crystal & symmetry & system & theory & result \\
\hline
Cd2HgZnS4 & P-4m2 & - & r2SCAN & calculated minimum direct energy gap 1.125 eV \\
BeZn$_2$Se$_3$ & #44 & on the lattice of BeZn2S3 & optPBE-vdW & calculated minimum direct energy gap 2.595 eV \\
lanthanum zirconate & #12 & - & AM05 & calculated minimum direct energy gap 4.433 eV \\
KNaZn$_2$P$_2$ & #164 & - & HSE06 & calculated minimum direct energy gap 1.845 eV; m$_h$* (harmonic average over directions) 0.247 m_0 \\
perovskite potassium zinc fluoride & #221 & -1.5% biaxial strain in the (001) plane & GW (G₀W₀@r2SCAN) & calculated minimum direct energy gap 9.783 eV \\
Ba$_2$Ag$_2$S$_2$Se & #12 & +1.5% biaxial strain in the (001) plane & N12 & calculated minimum direct energy gap 1.279 eV \\
tetragonal GaAsS4 & I-4 & - & AM05 & calculated minimum direct energy gap 2.074 eV \\
CaMgBiBr & #166 & on the lattice of CaMgBiI & GW (G₀W₀@HSE06) & calculated minimum direct energy gap 2.308 eV \\